* reaction CoI3(g) + e⁻ → CoI2⁻(g) + I(g): PBE0-D3(BJ)//ωB97X-D3(BJ) (remark: not checked against measurements) thermochemical threshold Eth(0 K) -1.72 eV
* reaction Cu(PF3)(g) + e⁻ → Cu⁺(g) + PF3⁻(g) + e⁻: CCSD(T)//ωB97X-D3(BJ) (remark: not checked against measurements) thermochemical threshold Eth(0 K) 8.55 eV